crystal	system	functional	enthalpy of solution of Ti [eV]	titanium solution energy E_sol at saturation [eV]	V(cell with one Ti solute) − V(pristine cell) [Å3]
β-WB	single titanium impurity atom	DFT-r2SCAN	-2.49	-0.16	-0.7